| Compound | Space group | Case | Functional | Remark | Result |
|---|---|---|---|---|---|
| H-terminated Ge(110) (one H per surface Ge atom) | - | etch step (*Ge)(*GeH)2GeF + F2(g) → (*Ge)(*GeH)GeF2 + *GeHF (F2 breaking the Ge-Ge chain bond), 1.36 nm² surface cell | r2SCAN+rVV10 | its k-points omit Γ, so the gap may be too wide | slab HOMO energy vs. vacuum before the reaction step -5.18 eV; vacuum-aligned LUMO level of the starting slab -3.05 eV |
| a-In-Ga-O (cation ratio In:Ga = 2:1) | - | O atom (neighbours In at 2.09 Å (which has 5 O), In at 2.11 Å (6 O), In at 2.28 Å (6 O), In at 2.46 Å (6 O)), sample 6, generated by quenching, no defect introduced, smeared by 1 eV, energy axis anchored to the peak position measured for ZnO | LAK with a full core hole on r2SCAN geometries | such values missed their lab check; a learned potential made the glass | O K-edge XANES onset energy at σ = 0.25 Mb 531.43 eV; normalized first moment of the O K-edge XAS spectrum over 528–548 eV 538.45 eV; 1st peak energy in O K-XANES (of 4 peaks) 533.1 eV; O K-edge photoabsorption peak location (no. 2 of 4) 538.6 eV; photon energy at the 3rd of 4 O K-edge absorption maxima 540.5 eV; energy position of peak 4 of 4 in the O K-edge X-ray absorption near-edge structure 546.2 eV |
| hydroxylated α-Al2O3(1-102), with 4.1 terminal OH and 4.1 bridging OH per nm² | - | surface Al atom (bonded to 5 O, and to Br of the adsorbate; 1.6 Å below the adsorbate-free surface's top heavy atom) beside reacted HBr (split into Br (on Al) and H (on O)), coverage 0.82 per nm² | PBEsol ΔSCF on r2SCAN+rVV10 geometries | its lab check passed, but had no case like this; its calibration, in a metal, may not carry over; other products may be lower | Al 2p3/2 core-level binding energy (CLBE, from the surface's pre-adsorption vacuum level, aligned to one measured peak) 79.02 eV |
| O vacancy close to the Ge(001)/HfO$_2$ interface | - | HfO$_2$ on the top face of Ge(001), site bonded to 3 Hf in the amorphous HfO$_2$, 3.4 Å from interface 1 | HISS | one site in one model; includes a wider rearrangement of the stack; the defect moves or rebonds away from this site; a lower structure may be missing; the same calculation in HSE06 missed its lab check | ε(+2/0) − E$_{VBM}$, Ge 0.72 eV |
| carbon | Fd$\bar{3}$m, #227 | W dopant at an C lattice site, 1/2⟨110⟩{001} Lomer edge dislocation,, Burgers vector 1/2⟨110⟩, line along ⟨110⟩, glide plane (001), core structure: 5/7 ring, one defect per 10.1 Å of line | HSE06 on r2SCAN geometries | not checked against measurements; the crystal between the cell's cores is strongly sheared | equilibrium charge state q at the dislocation core for E$_F$ = E$_{VBM}$ + E$_g$/2 0.00 e; stable q (bulk site, E$_F$ − E$_V$ = E$_g$/2) 0.00 e; Fermi level above the bulk VBM at which the defect at the core changes between charge states +1 and 0 1.38 eV; Fermi level above the bulk VBM at which the defect at the core changes between charge states 0 and -1 2.81 eV; Fermi level above the bulk VBM at which the defect at the core changes between charge states -1 and -2 3.73 eV; Fermi level above the bulk VBM at which the defect in the bulk changes between charge states +2 and +1 0.41 eV |
| free-standing ZrO$_2$ slab (parent phase: polar orthorhombic Pca21, orientation: (010), cation layers: 6) | - | polar axis along c, 2 NH$_3$ adsorbed on each surface per 27 Å² cell | r2SCAN+rVV10 | not checked against measurements; sensitive to the arrangement of H; the k-mesh can miss a band edge | bulk-referenced electron affinity (average of the two surfaces) 0.16 eV |
| wurtzite GaN with Nd on 25% of the cation sites | - | stress-free, one quasi-random Ga36Nd12N48 cell, uniform polarization reversal through the layered hexagonal structure | r²SCAN | the same calculation in r2SCAN+rVV10 missed its lab check; real films switch at far lower fields | intrinsic coercive field from max. dE/dP along the path, forward switching 31.3 MV/cm; homogeneous-switching coercive field from the path's steepest slope, backward 29.9 MV/cm |
| 1T-HfS2 | P-3m1 | Pd on Hf's site | r2SCAN+rVV10 with HSE06 band edges | a further charge may be stable | highest stable charge q 0.00 e |
| α-cristobalite SiO$_2$(101) at 4.9 NH$_2$/nm² | - | etch step (*O)3SiF + H2O(g) → (*O)2SiF(OH) + *OH (H2O breaking the Si-O back bond), 1.63 nm² surface cell | transition-state theory on r2SCAN+rVV10 | this method missed its lab check on barriers; the surface is metastable, as it has a lower form | log10 of the forward rate per vacant site (s⁻¹) from the gas at a reactant partial pressure of 1 Torr and 25 °C -12.1; log10 of the forward rate per vacant site (s⁻¹) from the gas at a reactant partial pressure of 1 Torr and 250 °C -6.3; log10 of the forward rate per vacant site (s⁻¹) from the gas at a reactant partial pressure of 1 Torr and 600 °C -3.1; common logarithm of the rate coefficient in s⁻¹ for crossing the barrier from the adsorbed state at 25 °C -9.4; common logarithm of the rate coefficient in s⁻¹ for crossing the barrier from the adsorbed state at 250 °C -0.4; common logarithm of the rate coefficient in s⁻¹ for crossing the barrier from the adsorbed state at 600 °C 4.3 |
| monoclinic gallium sesquioxide | - | oxygen vacancy adjacent to gallium-site calcium (VO–CaGa), charge +3, spin 1, on the Ga site with 4 O at a mean 1.84 Å and the O site with 3 Ga at a mean 1.91 Å, about C1 symmetry, nucleus: O with 2 Ga at 1.91 to 2.07 Å and 1 Ca at 2.37 Å, with the most spin, mean of 2 alike | PBEsol on HSE06 geometries | - | ¹⁷O Fermi contact term -14.6 MHz; anisotropic ¹⁷O hyperfine coupling constant b (A∥ = a + 2b) -46.4 MHz; ¹⁷O C$_Q$ -7.55 MHz; atomic spin population (Voronoi partitioning) 0.619 electrons |
| Si$_3$N$_4$ film on the Si(111) substrate | - | N vacancy (charge +1; 1.2 Å into the amorphous Si3N4 from the interface; nearest its centre are Si at 1.6 Å, Si at 1.7 Å and N at 2.6 Å) in a stack | PBEsol on HSE06 geometries | atoms' shifts narrowly missed their lab check; one small model of the interface; atoms move off their sites | defect-induced initial-state ΔE$_B$(Si 2p) for one atom at a distance of 3.1 Å from the defect center 0.61 eV; defect-induced initial-state ΔE$_B$(N 1s) for one atom at a distance of 3.1 Å from the defect center 0.64 eV; defect-induced initial-state ΔE$_B$(N 1s) for one atom at a distance of 3.3 Å from the defect center 0.45 eV; defect-induced initial-state ΔE$_B$(Si 2p) for one atom at a distance of 3.3 Å from the defect center 0.74 eV; defect-induced initial-state ΔE$_B$(Si 2p) for one atom at a distance of 3.4 Å from the defect center 0.35 eV; mean defect-induced chemical shift of the nitrogen 1s binding energy (initial state, 2 atoms at 3.5 Å from the defect centre) 0.22 eV |
| bilayer of MoSiGeN4 (N-Si-N-Mo-N-Ge-N from the bottom) on MoSi2N4 sliding from AbBcBbA BcCaCcB to AbBcBbA CaAbAaC stacking | - | atomic planes listed from the bottom, A/B/C for anions, layers strained to share one in-plane unit cell | rev-vdW-DF2 | not checked against measurements; this method probably binds layers somewhat too strongly | interlayer binding energy (in AbBcBbA BcCaCcB stacking) 22.87 meV/Å²; sliding barrier (out of AbBcBbA BcCaCcB stacking) 12.20 meV per unit cell; sliding barrier per area (out of AbBcBbA BcCaCcB stacking) 1.643 meV/Å²; sliding barrier (out of AbBcBbA CaAbAaC stacking) 12.17 meV per unit cell |
| hexagonal lanthanum sesquioxide | - | lanthanum-site titanium (TiLa), total magnetic moment 1 μB for q = +2 and 0 μB for q = +1 | DD-r2SCAN + one-dimensional multiphonon theory with HSE06 coupling | the host also self-traps holes; from an extrapolated curve; such values missed their lab check badly, and real capture can be far faster | hole capture cross section by direct multiphonon emission at room temperature for the defect in charge state +1 9.7e-17 cm² |
| transition state for the gas-phase protolysis reaction W(OH)3Cl2 + H2O → W(OH)4Cl + HCl | - | doublet path | ωB97X-D3(BJ) | a structure keeps a stray imaginary mode | length of the forming H–Cl bond 1.46 Å; BO_Mayer(H–Cl) of the forming bond 0.65 |
| a-In-Ga-O (cation ratio In:Ga = 1:2) | - | Ga atom (bonded to 4 O and 1 H; to 5 O without the defect; 2.00 Å from the defect) at an O vacancy holding one H (charge -1; as H on metal; the missing O was bonded to 3 Ga; nearest metals Ga at 1.6 Å, Ga at 2.1 Å, Ga at 2.9 Å, In at 3.1 Å and In at 3.4 Å) | r²SCAN | such values missed their lab check; a learned potential made the glass; metals trap two of the electrons, and in HSE06 such forms are almost never as stable as charge +1; includes a lasting rearrangement of the glass | nuclear quadrupole coupling constant C_Q of ⁷¹Ga -14.0 MHz; asymmetry parameter of the nuclear quadrupole interaction 0.40 |
| amorphous In-Ga-Zn oxide (In:Ga:Zn = 4:2:3) | - | Ga atom (bonded to 4 O; 3.69 Å from the defect) at an O vacancy (charge 0; the missing O was bonded to 2 In and 2 Zn; nearest metals Zn at 1.8 Å, In at 1.9 Å, Zn at 2.1 Å, In at 2.4 Å and Ga at 3.4 Å) | r²SCAN | not checked against measurements; a learned potential made the glass; with the core hole its sign may differ | initial-state contribution to the Ga 1s binding energy shift from the average over Ga atoms in the defect-free film -0.47 eV; initial-state ΔBE(Ga 1s) vs. the same atom without the defect 0.15 eV |
| Si dangling bond (backed by two C and one N) with an added O near the nitrided SiO$_2$/4H-SiC(11$\bar{2}$0) interface | - | interface 2, 0.7 Å inside the 4H-SiC | r²SCAN | one site in one model; a lower structure may be missing; the same calculation in HSE06 missed its lab check | thermodynamic transition level ε(0/-1) relative to the 4H-SiC valence band maximum 0.33 eV |
| Ar at the Σ3 (111)[1-10] symmetric tilt grain boundary in bcc Mo | - | one solute atom per 0.69 nm² | r²SCAN | not checked against measurements | segregation energy to the free surface, referenced to a substitutional solute in bulk Mo, most favourable site on either fracture surface (negative favours segregation) -8.58 eV |
| N vacancy near the interface of SiO2 on Si3N4 (model 2) | - | z = 2.2 Å into a-Si$_3$N$_4$ (z = 0 at interface 2), bonding neighbors: 3 Si | HSE | one site in one model; the defect moves or rebonds away from this site | net spin magnetic moment in charge state -3 0.00 Bohr magnetons; shortest Si···Si separation across the vacancy, charge state -3 2.29 Å |
| 2H-tungsten(IV) sulfide | P6$_3$/mmc, #194 | tungsten-site tantalum adjacent to sulfur-site nitrogen (TaW–NS), 2H polytype, at the measured lattice, charge -1, Cs symmetry, local vibrational mode: the highest of 4 | r²SCAN | - | harmonic wavenumber shift Δν for ¹⁵N-for-¹⁴N substitution at the defect's nitrogen atom -19.2 cm⁻¹ |
| a 4-atom Re cluster on Rh(111) | - | unreacted with the surface | RPBE | the same calculation in r2SCAN+rVV10 missed its lab check | energy of the heaped or upright form relative to the flat-lying form 0.84 eV |
| SiHOC(CH$_3$)(CHC(CH$_3$)(O))(ads) → SiOC(CH$_3$)(CHC(CH$_3$)(O))(ads) + H(ads) on CoSi$_2$(110) (Co/Si-terminated) | - | - | r2SCAN+rVV10//rev-vdW-DF2 | the same calculation in rev-vdW-DF2 missed its lab check | activation energy (E$_a$) relative to the adsorbed reactant state 0.64 eV |
| amorphous InGaZnO$_4$ slab bearing 6.9 OH per square nanometer of surface | - | band of the symmetric C-H stretch of CH3 bonded to N (2 modes per cell) at the reacting site before the step O-H* + O-SiMe2(NMe2)* → (O)2SiMe2* + HNMe2 (earlier: SiMe2(NMe2)2 binds at O-H and loses NMe2 as HNMe2), cell area 1.2 nm² | GGA-PBEsol | one small patch, and a learned potential made the glass | mean bond distance of the stretching bonds 1.108 Å |
| vacuum-separated HfO$_2$ ($\bar{1}$11) slab containing 6 cation layers and constructed from the monoclinic structure (space group P21/c) | - | 2 H$_2$O adsorbed on each surface per 44 Å² cell | LDA on r2SCAN+rVV10 geometries | not checked against measurements | excess energy over the bulk monoclinic (P21/c) polymorph and free H$_2$O molecules at 0 K 25.3 meV per cation |
| nitrogen adatom on free-standing single-layer 1T-SnSe$_2$ | - | - | r2SCAN+rVV10 | the same atoms are lower as another defect; not checked against measurements | binding energy of the free neutral atom to the sheet (positive if bound) 1.99 eV |
| vanadium aluminium carbide | P6$_3$/mmc, #194 | gold interstitial (Au$_\text{i}$) | r²SCAN | not checked against measurements | Au defect formation energy (reference: elemental bulk Au) 3.06 eV |
| zircon-type ZrSiO$_4$ | - | silicon-site lithium (LiSi) | r²SCAN | - | number of unpaired spins in charge state +2 1; number of unpaired spins in charge state +1 0.0; number of unpaired spins in charge state 0 1; number of unpaired spins in charge state -2 1; number of unpaired spins in charge state -3 0.0 |
| Ti-doped m-Hf$_{0.5}$Zr$_{0.5}$O$_2$ (P21/c), 12.5 cat% Ti | - | film constrained in plane to the (001) net of the polar phase, biaxially strained by -2%, own lowest-energy orientation, alloy modeled by one Hf$_{14}$Zr$_{14}$Ti$_4$O$_{64}$ SQS | r2SCAN+rVV10 | - | average Bader charge of Ti 2.35 e; average Bader charge of Hf 2.71 e; average Bader charge of Zr 2.67 e; average Bader charge of O -1.33 e |
| vitreous La$_2$Si$_2$O$_7$ | - | reaction La-O + NH3 → La-NH2 + H-O of one molecule with one La-O bond, attack at the La of one LaO8 unit, on a typical 2.43 Å bond whose leaving O is linked to 1 Si and 2 La at 108° and 157° to it | PBE0-D3(BJ) on r2SCAN+rVV10 geometries | the same calculation in r2SCAN+rVV10 missed its lab check on reaction energies; a learned potential made the glass; other bonds change too; the search is unsure in glasses with a metal; includes a lasting rearrangement of the glass | reaction energy relative to the gas-phase molecule and the pristine glass (negative = exothermic) 0.98 eV |
| Al(C2H5)(acac) adsorbed on Al/Ru-terminated RuAl(110) | - | acac: acetylacetonate | RPBE//rev-vdW-DF2 | the same calculation in rev-vdW-DF2 missed its lab check | formation energy (reference phases: Al(s), CH$_4$(g), H$_2$O(g), H$_2$(g)) 5.99 eV |
| reaction Ru(CH2CHCHCH2)(PhEt)* + O* → Ru(PhEt)* + CH2CHCHCH2O* on Ru(0001) precovered with 7.5 O per nm² | - | 1.59 nm² cell, PhEt: ethylbenzene | rev-vdW-DF2 | this method missed its lab check on clean surfaces' barriers; the barrier may be far too high, as the path may not begin at the reactant's lowest pose; the clean surface was searched harder than the layer; only an estimate, as no saddle converged; the clean surface's cell may differ in width; the clean surface's value is doubtful; it binds differently on the clean surface | change in apparent activation energy relative to the clean surface, both measured from the gas phase 1.79 eV |
| calcium and tin co-doped GaN, rocksalt phase, at 16.7% and 16.7% of the cation sites, respectively | - | 0 GPa, Ga$_{32}$Ca$_8$Sn$_8$N$_{48}$ quasirandom supercell, single configuration | r2SCAN+rVV10 | - | effective coordination number of N 4.0; average length of bonds to N 2.073 Å |